At the LDA level, InAlO3 in R32 shows a calculated band gap of 2.52 eV.
At the r2SCAN+rVV10 level, Cd3SeTe2 in P-3m1 shows a calculated band gap of 0.00 eV.
At the HSE06 level, Ca2TeSe in P4mm (33% unlike-species pairs, P4mm ordering) shows a calculated band gap of 2.30 eV.
According to PBEsol, Hg3ZnSe2TeS in Pm has a calculated band gap of 0.00 eV.